Computed values

r²SCAN+rVV10//rev-vdW-DF2 predicts that the reaction AlH3(N(CH3)3)* → AlH3* + N(CH3)3* on Mo(110) precovered with 2.9 (CH3)3CN per nm² (1.75 nm² cell) (remark: the same calculation in rev-vdW-DF2 missed its lab check on clean surfaces' barriers; it may split as it lands; only an estimate, as no saddle converged) has an activation barrier from the adsorbed reactant of 1.41 eV.
HSE06-D3(BJ)//r²SCAN+rVV10 predicts that the reaction La(CF3COO)2* + F* + CF3COOH(g) → La(CF3COO)3* + HF(g) at a top La atom (originally bonded to 9 F) on (0001)-oriented LaF3 surface (cell area 1.33 nm²) (remark: not checked against measurements) has a reaction energy of the ligand's uptake of -0.26 eV.
harmonic transition-state theory on optB88-vdW//rev-vdW-DF2 predicts that the surface dissociation step CH3OH* + * → CH2OH* + H* on Al/Ru-terminated RuAl(110) (remark: the same calculation in rev-vdW-DF2 missed its lab check on barriers) has a log10 of the forward rate constant in s⁻¹ (200 °C) of 5.5, a log10 of the forward rate constant in s⁻¹ (300 °C) of 6.6, a log10 of the forward rate constant in s⁻¹ (400 °C) of 7.4, a log10 of the backward rate constant in s⁻¹ (300 °C, per site at unit coverages) of 5.5 and a log10 of the reaction probability per collision from the gas (300 °C) of -3.6.
LAK on r²SCAN geometries gives an O atom (bonded to 3 In and 1 Zn; to 2 In and 2 Zn without the defect; 2.19 Å from the defect) at interstitial H (charge -1; as a hydroxyl; nearest metals Zn at 2.4 Å, Zn at 2.4 Å, Zn at 2.6 Å, Zn at 2.8 Å and In at 2.9 Å) in amorphous In-Zn oxide (In:Zn = 1:5) (remark: such values missed their lab check; a learned potential made the glass; it may ionize in a larger cell; metals trap two of the electrons, and in HSE06 such forms are almost never as stable as charge +1) a quadrupole coupling C_Q of ¹⁷O of 2.01 MHz.
rev-vdW-DF2 on r²SCAN+rVV10 geometries gives the reaction Te-O + H2O → Te-OH + H-O of one molecule with one Te-O bond in TeO2 in non-crystalline form (one representative site, d(Te–O) = 1.86 Å, ∠Te–O–Te = 156°, attacked Te bound to 4 O, leaving O to 2 Te) (remark: barely checked against measurements; a learned potential made the glass; other bonds change too; probably about 0.2 eV too low, to judge by coupled cluster on molecules) a transition-state energy (relative to the free gas and the empty glass) of 1.10 eV and an activation barrier (from the molecule's lowest state beside the bond) of 1.42 eV.
PBEsol gives lanthanum and tantalum co-doped Hf0.5Zr0.5O2, monoclinic P21/c polymorph, 6.25% and 6.25% of cation sites respectively (coherent with the (001) plane of the polar phase at +2% biaxial strain, in its own most stable orientation, one SQS supercell (Hf14Zr14La2Ta2O64)) (remark: not checked against measurements) a mean static permittivity (at fixed strain) of 21.2, a static permittivity normal to the film (at fixed strain, with its long axis in the film's plane and its twofold axis in the film's plane) of 24.5, a mean optical permittivity of 5.15, a lowest principal static permittivity (at fixed strain) of 17.4, a middle principal static permittivity (at fixed strain) of 21.3 and a highest principal static permittivity (at fixed strain) of 24.8.
rev-vdW-DF2 predicts that the reaction Si(CH3)3* → Si(CH3)2* + CH3* on Al/Cu-terminated θ-CuAl2(101) (remark: this method missed its lab check) has an activation barrier from the adsorbed reactant of 0.73 eV.
r²SCAN+rVV10 gives a parallel-stacked MgBr2 (top)/HfSe2 (bottom) bilayer in the AbC AbC configuration (registry given bottom first, anions in caps, strained to a shared lattice constant a) (remark: not checked against measurements) a valence band maximum relative to the vacuum above (at Γ) of -5.867 eV, a share of the valence band maximum on layer 1 from the bottom of 100 %, a share of the valence band maximum on layer 2 from the bottom of 0.00 %, a conduction band minimum relative to the vacuum above (at M) of -4.842 eV, a share of the conduction band minimum on layer 1 from the bottom of 100 % and a share of the conduction band minimum on layer 2 from the bottom of 0.00 %.